DFT results

compound & space group & system & method & remark & result \\
\hline
Na$_{3}$H$_{2}$I & - & (100) film, about 9 Å thick (on the ordered crystal's own axes), with Rb for the outermost Na & HISS & - & computed band gap 3.93 eV \\
ordered CaSn$_{0.5}$Ge$_{0.5}$Se$_{2}$ & No. 10 & neutral Li interstitial defect (Li$_\text{i}$), 32-atom cell, from the pure elements & r²SCAN & - & defect formation energy 0.05 eV \\
HfTaV & No. 156 & - & vdW-DF2 & - & net moment 0.14 μB/atom \\
Ta$_{2}$NbNi$_{3}$Al$_{6}$ & No. 8 & neutral vacancy on the Al sublattice (VAl) (site 4 of 6), 36-atom cell & optPBE-vdW & - & density of states within about 0.4 eV of the Fermi level 0.717 states/eV per atom \\
D019 Ti$_{3}$In & No. 194 & - & vdW-DF-cx & - & density of states within about 0.4 eV of the Fermi level 1.251 states/eV per atom \\
ordered Hf$_{0.2}$Ti$_{0.8}$C & No. 12 & - & rev-vdW-DF2 & - & density of states within about 0.2 eV of the Fermi level 0.149 states/eV per atom \\
In$_{4}$Al$_{3}$P$_{3}$As$_{4}$ & No. 8 & Hg replacing Al (HgAl) (site 2 of 3), 1 in 9 & HISS & - & computed widest gap near the Fermi level 1.763 eV; computed gap between filled and empty levels 0.000 eV \\
ZrIr$_{2}$(001) slab & No. 141 & 18.5 Å film & HISS & doubtful: it includes the strain energy of another functional's geometry & surface energy 2.88 J/m2 \\
GeSbTe$_{3}$ & - & Se replacing Sb (SeSb) in a sheet, 1 in 8 & r²SCAN & - & substitution energy 0.91 eV \\
Fe$_{6}$Ga$_{2}$B & No. 189 & - & PBEsol & - & volume 11.0 Å³/atom \\
Mg6ZnGa & C2/m & neutral B interstitial, 32-atom cell & PBEsol & - & density of states within about 0.4 eV of the Fermi level 0.378 states/eV per atom \\
Cu$_{2}$MnGeSe$_{4}$ & No. 121 & neutral Li interstitial defect (Li$_\text{i}$), 32-atom cell, from the pure elements & MACE-MPA-0 (machine-learned potential) & - & defect formation energy -0.97 eV \\
boron monoselenide & No. 166 & sheet, 1 layer & r2SCAN+D3(BJ) & - & share of 589 nm light that the free film absorbs 0.000 %; share of 193 nm light that the free film absorbs 26.83 % \\
gallium niobate & No. 82 & Ge replacing Ga (GeGa), 1 in 4 & PBEsol & - & lattice constant a 5.984 Å; lattice constant c 8.480 Å; mean distance from the doped site to its 4 nearest neighbours 1.877 Å; change in volume per atom 1.379 % \\
BaCaCdAsBi(010) slab & No. 36 & 9.3 Å film & PBEsol & - & ionization energy 1.89 eV \\
PdGa$_{3}$Sn(010) slab & No. 11 & 5.8 Å film & r2SCAN+SOC & - & computed band gap 0.00 eV \\